Simulation summary

tetragonal MgNiPt4Ga2 (P4/mmm, tetragonal) | r2SCAN meta-GGA | magnitude of CQ(Ni) 7.89 MHz | frequency of the uppermost Ni NQR line 3.94 MHz